Calculated properties

At the DFT-r2SCAN level, the neutral Zn self-interstitial (Zn$_{\mathrm{i}}$) in LaSiZn in P6$_{3}$/mmc (24-atom supercell, elemental reference states) shows a defect formation energy of 1.27 eV.

According to DFT-r2SCAN, Al$_{5}$CuRh$_{4}$ in P4/mmm has a volume of 13.2 Å³/atom.

At the DFT-HSE06 level, Ta-site Zr (Zr$_{\mathrm{Ta}}$) in Fe$_{4}$ScTa in F-43m (1 out of 4) shows a density of states within about 0.4 eV of the Fermi level of 0.310 states/eV per atom, a spin polarisation near the Fermi level of 44.00 %, a net spin moment of the cell of 31.34 μB and a largest spin moment on one atom of 2.914 μB.

According to DFT-PBEsol, Pt$_{2}$ScZn in I-4m2 has a lowest optical phonon at the zone centre (negative if imaginary) of 98.96 cm⁻¹.

According to DFT-r2SCAN, Na2InRhSe4 in P2/m has a mean electron mass of 0.33 m_e.

According to BEEF-vdW, Co$_{5}$IrNb$_{2}$ in I4/mmm has a density of states within about 0.4 eV of the Fermi level of 1.031 states/eV per atom and an energy of mixing from NbIr3 and NbCo3 in the Pm-3m structure of 10.80 meV/atom.

At the PET-OMat-S (machine-learned potential) level, a (101)-oriented surface of AgHf$_{2}$Zn$_{2}$ in P4/mbm (10.2 Å thin film) shows a surface energy of 1.67 J/m2.

At the r2SCAN+rVV10 level, a neutral Fe vacancy (V$_{\mathrm{Fe}}$) in FeHf$_{2}$Ir in P4/mmm (32-atom simulation cell) shows a density of states within about 0.4 eV of the Fermi level of 0.544 states/eV per atom, a spin polarisation near the Fermi level of 18.49 %, a net spin moment of the cell of 5.528 μB and a largest spin moment on one atom of 1.641 μB.